First-principles data

| Compound | Symmetry | Case | Method | Remark | Result |
|---|---|---|---|---|---|
| diffusion of the interstitial B in bulk C11b MoSi2 | - | - | DFT-PBEsol | not checked against measurements | migration activation energy 1.95 eV |
| β-silicon carbide | - | interstitial Mn (Mnᵢ) diffusion, path: the lowest for long-range travel, charge +1 | DFT-HSE06 | a change of spin could lower the barrier; not checked against measurements | migration barrier Em 2.26 eV; migration volume (positive if pressure raises the barrier) 7.9 Å^3; dE_m/dε for in-plane biaxial strain, (001) plane (ε > 0 in tension, min. over orientations) -164 meV/%; dE_m/dε for in-plane biaxial strain, (001) plane (ε > 0 in tension, max. over orientations) -132 meV/%; minimum strain derivative of the migration barrier over orientations, uniaxial stress along [110] (tensile strain positive) -205 meV/%; max. dE_m/dε over orientations (uniaxial stress ∥ [110], tensile ε > 0) 31 meV/% |
| tantalum nitride | #187 | Bi diffusion via vacancies, replacing nitrogen, with a nitrogen-site vacancy as its partner | RPBE on r²SCAN geometries | not checked against measurements; a structure wasn't relaxed in its final electronic state; activation energies built on it missed their lab check | migration barrier within the (001) plane 4.13 eV; upper bound on the migration barrier for three-dimensional diffusion 5.62 eV; E_saddle,max (solute hops) − E_min (solute–vacancy pair) 3.35 eV |
| MoP | P-6m2 | Ti migration by the vacancy mechanism, on Mo's site, paired with a vacancy of Mo | optB86b-vdW on r²SCAN geometries | not checked against measurements; a structure wasn't relaxed in its final electronic state; a saddle isn't fully relaxed; activation energies built on it missed their lab check | migration barrier within the (001) plane 3.98 eV; upper bound on the migration barrier for three-dimensional diffusion 5.39 eV; E_saddle,max (solute hops) − E_min (solute–vacancy pair) 2.96 eV |
| titanium | #194 | interstitial Cr (Crᵢ) diffusion | PBEsol on r²SCAN geometries | not checked against measurements; a lower path may be missing; activation energies built on it missed their lab check | activation energy for migration in the [001] direction 0.13 eV |
| pentatitanium trisilicide | #193 | Ge diffusion via vacancies, initial configuration Ge on Ti site plus V(Ti), ground-state pair has Ge shifted to the Si site | optB86b-vdW on r²SCAN geometries | not checked against measurements; an upper bound; activation energies built on it missed their lab check | activation energy for migration in the [001] direction 2.37 eV; upper bound on the migration barrier for three-dimensional diffusion 2.65 eV |
| diffusion of the pair of substitutional Mo and a vacancy on Si sites along the (110) twin boundary in MnP-type NiSi | - | - | DFT-r2SCAN | not checked against measurements; a path might leave an antisite behind | migration barrier Em, [001] direction 1.94 eV; migration barrier Em, [1-10] direction 1.94 eV; minimum migration barrier over directions, relative to the bulk value 0.62 eV; migration barrier in the easiest direction minus the bulk's, plus the segregation energy -1.29 eV |
| gold | #225 | Ni diffusion via vacancies, replacing gold, with a gold-site vacancy as its partner | DFT-r2SCAN | not checked against measurements | migration barrier in all three dimensions 0.68 eV; E_saddle,max (solute hops) − E_min (solute–vacancy pair) 0.68 eV; solute–vacancy binding enthalpy at 0 K (positive when the pair is bound) 0.02 eV |